Calculated properties

| Compound | Space group | Case | Method | Calculated band gap [eV] |
|---|---|---|---|---|
| ZrMoSi2 | P2_1/m | lattice parameters set to ZrTiSi2 values | LDA | 0.00 |